Simulation summary

r2SCAN run on H_i in a melt-quenched a-InGaZnO4 model, dT/dt = -3 K/ps during the quench, -1 charge state, H–Zn and H–In bond lengths 1.58 and 2.08 Å, shortest H···O distance 2.45 Å (remark: a learned potential made the glass; this method's wavenumbers just missed their lab check) finished: highest-frequency H vibrational mode (harmonic) = 1687 1/cm, Bader charge of H = -0.41 e